Computed values

Formula, Symmetry, Theory, Result, expt.
Rb2SeCl4IBr, No. 107, r2SCAN, density 3.453 g cm⁻³; mean NN distance 2.760 angstrom; cell length a 7.488 angstrom; c-axis lattice parameter 10.27 angstrom; mean nearest-neighbour distance of Br 2.625 angstrom; mean nearest-neighbour distance of I 2.761 angstrom, -
Y2Fe4SiGe3, Amm2, PBEsol, density 7.064 g cm⁻³; mean NN distance 2.418 angstrom; cell length a 5.578 angstrom; cell parameter along the b axis 5.576 angstrom; average distance between Ge and its 5 nearest neighbours 2.361 angstrom; average distance between Si and its 5 nearest neighbours 2.296 angstrom, -
Pt2AlGaGe2, No. 115, r2SCAN, density 9.974 g cm⁻³; mean NN distance 2.568 angstrom; average distance between Ga and its 4 nearest neighbours 2.599 angstrom; average distance between Al and its 4 nearest neighbours 2.553 angstrom, -
Ag2ZnSiS4, No. 82, r2SCAN, density 4.371 g cm⁻³; mean NN distance 2.268 angstrom; cell length a 5.705 angstrom; c-axis lattice parameter 10.21 angstrom; average nearest-neighbor distance at the 4-coordinate Si site 2.137 angstrom, "Ag2ZnSiS4 (monoclinic, Pc): density 4.366 g/cm³ (calculated from X-ray cell)"
Y2AsN, P4/mmm, r2SCAN, density 5.532 g cm⁻³; mean NN distance 2.710 angstrom; average distance between N and its 6 nearest neighbours 2.715 angstrom; average distance between As and its 6 nearest neighbours 2.715 angstrom, -
Nb2W, No. 139, r2SCAN, density 11.89 g cm⁻³; mean NN distance 2.790 angstrom; cell length a 3.240 angstrom; c-axis lattice parameter 9.840 angstrom; average nearest-neighbor distance at the 14-coordinate Nb site 3.009 angstrom, -
Li4NiZn3, No. 123, r2SCAN, density 4.386 g cm⁻³; mean NN distance 2.558 angstrom; cell length a 2.984 angstrom; c-axis lattice parameter 12.02 angstrom; average nearest-neighbor distance at the 14-coordinate Li site 2.764 angstrom, -
indium (In), No. 139, r2SCAN, density 7.170 g cm⁻³; mean NN distance 3.263 angstrom; cell length a 3.876 angstrom; c-axis lattice parameter 3.540 angstrom; average nearest-neighbor distance at the 10-coordinate In site 3.318 angstrom, "density 7.3 g/cm³ (distorted fcc), a = 3.253, c = 4.946 Å (tetragonal)"